Computed values

diamond cubic Si (space group Fd-3m), Se on Si's site next to Zn on Si's site, charge +1, spin 1/2, about Cs symmetry, nucleus: Si with 4 Si at 2.35 to 2.37 Å, 2.35 Å from the atom with the most spin, mean of 2 alike | PBEsol on HSE06 geometries (remark: probably depends on the cell's size; the isotropic part lacks core polarization) | A$_{iso}$(²⁹Si): -4.81 MHz | b(²⁹Si) (A∥ = a + 2b): -3.81 MHz
4H-CSi (space group No. 186), rhodium interstitial defect, 4H polytype, charge 0, spin 1/2, about C1 symmetry, nucleus: Si with 4 C at 1.85 to 2.03 Å and 1 Rh at 2.26 Å, 1.97 Å from the atom with the most spin | r²SCAN on HSE06 geometries (remark: the isotropic part lacks core polarization) | A$_{iso}$(²⁹Si): 19.2 MHz | b(²⁹Si) (A∥ = a + 2b): 0.65 MHz